Compound, Method, Remark, Calculated E_gap (incl. tail states) [eV]
amorphous aluminum silicon scandium oxide (Al0.45Si0.39Sc0.16O1.695), r²SCAN, a learned potential made the glass, 4.155
amorphous silicon aluminum yttrium oxide (Si0.51Al0.34Y0.15O1.755), r²SCAN, a learned potential made the glass, 4.443
amorphous silicon scandium tantalum oxide (Si0.65Sc0.25Ta0.1O1.925), HSE, a learned potential made the glass, 5.213
a-Si32.3Sc4O49.7N14, r²SCAN, a learned potential made the glass, 3.387